Calculated properties

| compound | space group | case | functional | result |
|---|---|---|---|---|
| HfO₈SiSn₂ | Immm | - | MACE-MPA-0+D3(BJ) (machine-learned potential) | Voigt–Reuss–Hill shear modulus 96.75 GPa; Hill Young's modulus EH 250.3 GPa; Poisson's ratio (Voigt–Reuss–Hill average) 0.294; vL (polycrystal) 6.871 km s⁻¹; polycrystalline shear wave velocity 3.714 km s⁻¹; Debye temperature from elastic wave velocities 550.2 K |
| FeNi₃ | P4/nmm | palladium-for-nickel substitution (site 1 of 3), 4.17% Pd | r2SCAN meta-GGA | length of lattice vector a 2.481 Å; lattice constant c 14.32 Å; ⟨dNN⟩ (dopant site, 12-fold coordination) 2.512 Å; ΔV_atom/V_atom 1.629 % |
| Ni₂PdPtSi₂ | P4mm | - | DFT (PBEsol) | stiffness matrix element C33 388.6 GPa; stiffness matrix element C44 77.16 GPa; Poisson's ratio (Voigt–Reuss–Hill average) 0.345; vL (polycrystal) 5.553 km s⁻¹; polycrystalline shear wave velocity 2.704 km s⁻¹; Debye temperature from elastic wave velocities 390.1 K |
| CoSe₂Ti₃Zr₃ | P6̄2m | - | HSE06 hybrid DFT | bulk modulus K 144 GPa |
| (101̄1) Al₄NiRh₂ surface | R3̄m | 14.1 Å film | HSE06 hybrid DFT | work function Φ 4.14 eV |
| (112̄0) MgN₂Ti surface | R3̄m | 7.5 Å film | HSE06 hybrid DFT | calculated lowest direct bandgap 1.613 eV |
| Ba₂Nb₃O₁₂Pb₂Ta | I4mm | - | DFT (PBEsol) | average volume per atom 13.3 A^3/atom |
| Fe7Co | Pmmm | neutral Fe vacancy (site 4 of 5), 32-atom cell | vdW-DF2 | near-Fermi-level density of states (DOS, window half-width ≈ 0.4 eV) 1.008 states/eV per atom; spin polarization near the Fermi level 7.25 %; cell spin magnetic moment 68.81 Bohr magnetons; highest spin moment of any atom 2.502 Bohr magnetons |